Calculated properties

## BiTa7O19 in P-6c2
r2SCANh results
heat of formation: -2.96 eV per atom

## ordered CdSe0.25S0.75 in P-4m2, tetragonal
r2SCAN+rVV10 results
heat of formation: -0.77 eV per atom

## Hf2Zr2CN3 in R-3m, rhombohedral
DFT-r2SCAN results
heat of formation: -1.71 eV per atom

## Ta2Ru4ZnSn in Fd-3m, cubic
DFT-HSE06 results
heat of formation: -0.66 eV per atom

## Cu5Zn3FeS9 in P31m, trigonal
DFT-r2SCAN results
heat of formation: -0.54 eV per atom

## Ba12Hf6Zr5TiO36 in C2/m
DFT-r2SCAN results
heat of formation: -3.61 eV per atom

## Ir2SiSb2Te in P21, monoclinic
HSEsol results
heat of formation: -0.58 eV per atom

## ZnSb2 in Pna21, orthorhombic
DFT-r2SCAN results
heat of formation: -0.09 eV per atom

## CoNi3Be5 in I4mm, tetragonal
DFT-r2SCAN results
heat of formation: -0.39 eV per atom

## Cu2Al3 in P63/mmc, hexagonal
DFT-r2SCAN results
heat of formation: -0.10 eV per atom

## WSiTe in P4/nmm
r2SCAN+D4 results
heat of formation: -0.05 eV per atom

## ScCr2Nb3O12 in P2/c, monoclinic
DFT-r2SCAN results
heat of formation: -2.93 eV per atom